Computed values

TASK run on an O vacancy near the interface of amorphous HfO2 on monolayer WSe2, 1.5 Å into the amorphous HfO2 from interface 2, at a site bonded to 3 Hf (remark: one site in one model; shallow levels aren't counted; a nearby site is lower; a lower state of another sort isn't counted; a lower structure may be missing) finished: stable charge state q for all Fermi levels in the gap of the WSe2 monolayer = 2 e